PET-OMAD-S (machine-learned potential) run on Zr₂N (P4₂/mnm, tetragonal) finished: V/N = 15.7 Å³ per atom